First-principles data

formula, symmetry, functional, result
Rb2PaI5F, I4mm, HSE06, max. abs. magnetic moment per Pa atom (within atomic spheres) 0.75 μB
Sc6GeC2S3, C2/m, r2SCAN, ρλ along the worst axis 75.4 ×10⁻¹⁶ Ω m²
Y2Ni3AuSn4, P-4m2, r2SCAN, density 8.52 g cm⁻³
Nb-In compound NbIn2, P4/mmm, r2SCAN, In quadrupolar coupling constant C_Q (absolute value) 207 MHz; highest-frequency In NQR line 34.5 MHz
CsTlOsCl6 (cesium thallium osmium chloride), C2, r2SCAN+rVV10, m*_DOS (electrons) 13 m_0; conduction band effective density of states N_c at 300 K 1.2e+21 cm^-3; gap to the next-higher conduction band in the same spin channel 0.01 eV; hole effective mass 4.4 m_0; m_h* (DOS) 6.2 m_0; N_V (300 K) 3.9e+20 cm^-3
Ce2PuS6, Immm, r2SCAN, formation energy -1.95 eV/atom
Sc-Pd-Al compound Sc5Pd4Al, P4/mmm, r2SCAN, spectral reflectance R(λ) at 450 nm 31 %; spectral reflectance R(λ) at 550 nm 46 %; spectral reflectance R(λ) at 633 nm 55 %; spectral reflectance R(λ) at 650 nm 56 %
Zn2Sn3O8 (zinc tin oxide), C2/m, r2SCAN shifted to the HSE06 gap, "refractive index at 589 nm for light polarized almost perpendicular to the bc plane 1.92; refractive index (589 nm, 4° from c) 1.99; real part of the refractive index for E ∥ b at 589 nm 1.99"
CsNa(SH)2, I4/m, r2SCAN, electron effective mass m* 0.41 m_0
YZrRh, Pmmn, r2SCAN, volume 22.4 Å3/atom
Mo-Al compound MoAl12, Im-3, r2SCAN, spectral reflectance R(λ) at 450 nm 71 %; spectral reflectance R(λ) at 550 nm 69 %; spectral reflectance R(λ) at 633 nm 71 %; spectral reflectance R(λ) at 650 nm 71 %
Pd3Ga, Cmcm, r2SCAN, average atomic basin volume of palladium from Bader analysis 16.1 Å^3; average atomic basin volume of gallium from Bader analysis 10.9 Å^3
Na3LaS3 (sodium lanthanum sulfide), R-3, r2SCAN+rVV10, volume 25.5 Å3/atom
Mg-Pd-Pt compound Mg6PdPt2, P-3m1, r2SCAN, closest Mg–Pd contact distance 2.55 angstrom; closest Mg–Pt contact distance 2.68 angstrom
K4SeS, R-3m, r2SCAN+rVV10, m*_DOS (electrons) 0.35 m_0; conduction band effective density of states N_c at 300 K 5.3e+18 cm^-3; CB1–CB2 separation 2.01 eV; hole effective mass 13 m_0; m_h* (DOS) 21 m_0; N_V (300 K) 2.4e+21 cm^-3
NaNi2IO6, R3, HSE06, max. abs. magnetic moment per Ni atom (within atomic spheres) 1.72 μB